## substitutional Cu on a Mo site at the tetragonal MoSi2(110)/bilayer-graphene coincidence interface, most stable site, one solute atom per 0.71 nm², matched at 4:13 surface cells, rotated by 13.9°, graphene strained by 2.1% and 1.8%
r²SCAN+rVV10 results
remark: an idealized interface, with no sites tried inside the graphene
shortest Cu–Si interatomic distance involving the solute: 2.40 Å
shortest Cu–Mo interatomic distance involving the solute: 2.98 Å
atoms-in-molecules (AIM) charge of the Cu solute atom: -0.21 e
site volume of the Cu solute from Voronoi tessellation: 15.8 Å³